First-principles data

r2SCAN + T-matrix and Boltzmann transport run on zinc blende ZnTe, nitrogen on the tellurium site, q = -1, defect density 1×10²⁰ cm⁻³, without phonon-carrier scattering (remark: this method missed its lab check on dopants that give free carriers; the defect's scattering is probably a little low) finished: mean phonon-defect scattering rate from the force-constant change alone (0.5 THz) = 0.059 ns⁻¹, mean phonon-defect scattering rate from the force-constant change alone (1 THz) = 2.3 ns⁻¹, mean phonon-defect scattering rate from the force-constant change alone (1.5 THz) = 27 ns⁻¹, mean phonon-defect scattering rate from the force-constant change alone (2 THz) = 90 ns⁻¹
HSE06 (partly with r2SCAN force constants) + T-matrix and Boltzmann transport run on beta-silicon carbide, fluorine on the carbon site, q = +2, 1 unpaired spin, defect density 1e20 cm⁻³, without phonon-carrier scattering (remark: the same calculation in r2SCAN missed its lab check on dopants that give free carriers; the defect's scattering is probably a little low; leaves out scattering by the defect's spin or reorientation; from a small supercell, whose images affect the defect strongly; rough, as an atom is too loosely held to be harmonic) finished: mean phonon-defect scattering rate from the force-constant change alone (2 THz) = 3.4 ns⁻¹, mean phonon-defect scattering rate from the force-constant change alone (3 THz) = 130 ns⁻¹, mean phonon-defect scattering rate from the force-constant change alone (4 THz) = 190 ns⁻¹, mean phonon-defect scattering rate from the force-constant change alone (6 THz) = 58 ns⁻¹, mean phonon-defect scattering rate from the force-constant change alone (8 THz) = 160 ns⁻¹, mean phonon-defect scattering rate from the force-constant change alone (12 THz) = 82 ns⁻¹
PBEsol (partly with r2SCAN force constants) + T-matrix and Boltzmann transport run on wurtzite aluminum nitride (space group No. 186), platinum interstitial, neutral point defects, number density 1·10²⁰ cm⁻³ (remark: the same calculation in r2SCAN missed its lab check) finished: mean phonon-defect scattering rate from the force-constant change alone (2 THz) = 0.93 ns⁻¹, mean phonon-defect scattering rate from the force-constant change alone (3 THz) = 6.1 ns⁻¹, mean phonon-defect scattering rate from the force-constant change alone (4 THz) = 29 ns⁻¹, mean phonon-defect scattering rate from the force-constant change alone (6 THz) = 180 ns⁻¹, mean phonon-defect scattering rate from the force-constant change alone (8 THz) = 180 ns⁻¹, mean phonon-defect scattering rate from the force-constant change alone (12 THz) = 200 ns⁻¹
r2SCAN + T-matrix and Boltzmann transport run on zinc blende boron phosphide, nitrogen interstitial, q = -1, defect density 1×10²⁰ cm⁻³, without phonon-carrier scattering (remark: this method missed its lab check on dopants that give free carriers; rough, as an atom is too loosely held to be harmonic) finished: mean phonon-defect scattering rate from the force-constant change alone (1.5 THz) = 0.020 ns⁻¹, mean phonon-defect scattering rate from the force-constant change alone (2 THz) = 0.073 ns⁻¹, mean phonon-defect scattering rate from the force-constant change alone (3 THz) = 0.69 ns⁻¹, mean phonon-defect scattering rate from the force-constant change alone (4 THz) = 19 ns⁻¹, mean phonon-defect scattering rate from the force-constant change alone (6 THz) = 39 ns⁻¹, mean phonon-defect scattering rate from the force-constant change alone (8 THz) = 78 ns⁻¹
r2SCAN + T-matrix and Boltzmann transport run on β-silicon nitride, phosphorus on the nitrogen site, P at the 6h N site, relaxed off-centre, charge -2, free-carrier scattering excluded, defect density 1×10²⁰ cm⁻³ (remark: this method missed its lab check on dopants that give free carriers; the defect's scattering is probably a little low; this method makes the pure crystal's conductivity far too high) finished: mean phonon-defect scattering rate from the force-constant change alone (2 THz) = 0.68 ns⁻¹, mean phonon-defect scattering rate from the force-constant change alone (3 THz) = 6.7 ns⁻¹, mean phonon-defect scattering rate from the force-constant change alone (4 THz) = 18 ns⁻¹, mean phonon-defect scattering rate from the force-constant change alone (6 THz) = 190 ns⁻¹, mean phonon-defect scattering rate from the force-constant change alone (8 THz) = 210 ns⁻¹, mean phonon-defect scattering rate from the force-constant change alone (12 THz) = 190 ns⁻¹
r2SCAN + T-matrix and Boltzmann transport run on wurtzite ZnO (space group P63mc), Pt on Zn's site, charge -1, 1 unpaired electron, Pt relaxed off the site, no free-carrier scattering, 1e20 defects/cm³ (remark: this method missed its lab check on dopants that give free carriers; the defect's scattering is probably a little low; leaves out scattering by the defect's spin or reorientation) finished: mean phonon-defect scattering rate from the force-constant change alone (1.5 THz) = 71 ns⁻¹, mean phonon-defect scattering rate from the force-constant change alone (2 THz) = 33 ns⁻¹, mean phonon-defect scattering rate from the force-constant change alone (3 THz) = 74 ns⁻¹, mean phonon-defect scattering rate from the force-constant change alone (4 THz) = 71 ns⁻¹
HSE06 (partly with r2SCAN force constants) + T-matrix and Boltzmann transport run on rutile tin dioxide (space group No. 136), lithium interstitial, q = +1, defect density 1×10²⁰ cm⁻³, without phonon-carrier scattering (remark: the same calculation in r2SCAN missed its lab check on dopants that give free carriers; the defect's scattering is probably a little low) finished: mean phonon-defect scattering rate from the force-constant change alone (1.5 THz) = 0.70 ns⁻¹, mean phonon-defect scattering rate from the force-constant change alone (2 THz) = 2.8 ns⁻¹, mean phonon-defect scattering rate from the force-constant change alone (3 THz) = 38 ns⁻¹, mean phonon-defect scattering rate from the force-constant change alone (4 THz) = 27 ns⁻¹, mean phonon-defect scattering rate from the force-constant change alone (6 THz) = 42 ns⁻¹, mean phonon-defect scattering rate from the force-constant change alone (8 THz) = 57 ns⁻¹
HSE06 (partly with r2SCAN force constants) + T-matrix and Boltzmann transport run on diamond (carbon), lithium interstitial, neutral charge state, 1 unpaired electron, defect concentration 1 × 10²⁰ cm⁻³ (remark: the same calculation in r2SCAN missed its lab check; leaves out scattering by the defect's spin or reorientation; from a small supercell, whose images affect the defect strongly) finished: mean phonon-defect scattering rate from the force-constant change alone (4 THz) = 0.10 ns⁻¹, mean phonon-defect scattering rate from the force-constant change alone (6 THz) = 0.56 ns⁻¹, mean phonon-defect scattering rate from the force-constant change alone (8 THz) = 2.0 ns⁻¹, mean phonon-defect scattering rate from the force-constant change alone (12 THz) = 14 ns⁻¹, mean phonon-defect scattering rate from the force-constant change alone (16 THz) = 64 ns⁻¹, mean phonon-defect scattering rate from the force-constant change alone (24 THz) = 82 ns⁻¹